HgCuAgGeSe₄ (I-4), +1% (100) biaxial strain / DFT (PBEsol) / minimum optical phonon frequency ω_min at the Γ point (imaginary modes negative) 26.00 cm⁻¹
Ta2VCN2 (Pm) / PET-OMAD-S (machine-learned potential) / Voigt–Reuss–Hill shear modulus 151.9 GPa / VRH Young's modulus 385.5 GPa / VRH Poisson's ratio 0.269 / longitudinal sound speed in the polycrystalline material 6.402 km/s / speed of sound (shear waves, polycrystal) 3.601 km/s / θD from the mean sound velocity 541.4 K
KRbI2BrCl (P1) / HISS / computed band gap Eg 3.47 eV
Ag3AuAl4 (P4/mmm) / DFT-LDA / average DOS within approximately ±0.2 eV of the Fermi level 0.273 states/eV per atom